formula & symmetry & system & functional & remark & frequency up to which the spectral thermal conductivity integrates to 50% of κ$_{lat}$ [THz] & phonon mean free path at 50% cumulative thermal conductivity [nm] \\
\hline
wurtzite aluminum nitride & - & boron atom occupying an aluminum lattice site (B$_\text{Al}$), neutral, 1e20 defects/cm³, 300 K, relaxation-time approximation & HSE06 (partly with r2SCAN force constants) + T-matrix and Boltzmann transport & the same calculation in r2SCAN missed its lab check & 4.3 & 420 \\
3C-silicon carbide & No. 216 & iron atom occupying a carbon lattice site (Fe$_\text{C}$), charge +1, 1 unpaired electron, Fe relaxed off the site, like an interstitial beside a vacancy, no free-carrier scattering, 1e20 defects/cm³, 300 K, relaxation-time approximation & HSE06 (partly with r2SCAN force constants) + T-matrix and Boltzmann transport & the same calculation in r2SCAN missed its lab check on dopants that give free carriers; the defect's scattering is probably a little low; leaves out scattering by the defect's spin or reorientation; may not be converged in the phonon mesh; from a small supercell, whose images affect the defect strongly & 1.9 & 3600 \\
MgO & Fm-3m & Au on Mg's site, charge +1, 2 unpaired electrons, no free-carrier scattering, 1e20 defects/cm³, 300 K, relaxation-time approximation & r2SCAN + T-matrix and Boltzmann transport & this method missed its lab check on dopants that give free carriers; the defect's scattering is probably a little low; leaves out scattering by the defect's spin or reorientation & 7.2 & 20 \\
corundum (alumina) & - & copper atom occupying an aluminum lattice site (Cu$_\text{Al}$), neutral, 2 unpaired electrons, 1e20 defects/cm³, 300 K, relaxation-time approximation & HSE06 (partly with r2SCAN force constants) + T-matrix and Boltzmann transport & the same calculation in r2SCAN missed its lab check; leaves out scattering by the defect's spin or reorientation & 4.5 & 53 \\
wurtzite gallium nitride & No. 186 & nickel atom occupying a gallium lattice site (Ni$_\text{Ga}$), neutral, 3 unpaired electrons, 1e20 defects/cm³, 300 K, relaxation-time approximation & PBEsol (partly with r2SCAN force constants) + T-matrix and Boltzmann transport & the same calculation in r2SCAN missed its lab check; leaves out scattering by the defect's spin or reorientation & 2.8 & 480 \\
diamond cubic Si & Fd-3m & Te on Si's site, charge +2, no free-carrier scattering, 1e20 defects/cm³, 300 K, relaxation-time approximation & HSE06 (partly with r2SCAN force constants) + T-matrix and Boltzmann transport & the same calculation in r2SCAN missed its lab check on dopants that give free carriers & 1.5 & 880 \\
cubic boron nitride & - & sodium atom occupying a boron lattice site (Na$_\text{B}$), charge +1, 3 unpaired electrons, no free-carrier scattering, 1e20 defects/cm³, 300 K, relaxation-time approximation & r2SCAN + T-matrix and Boltzmann transport & this method missed its lab check on dopants that give free carriers; the defect's scattering is probably a little low; leaves out scattering by the defect's spin or reorientation & 11 & 120 \\
beta-gallium oxide & No. 12 & arsenic atom occupying a gallium lattice site (As$_\text{Ga}$), octahedral Ga site, neutral, 1e20 defects/cm³, 300 K, relaxation-time approximation & HSE06 (partly with r2SCAN force constants) + T-matrix and Boltzmann transport & the same calculation in r2SCAN missed its lab check & 2.1 & 77 \\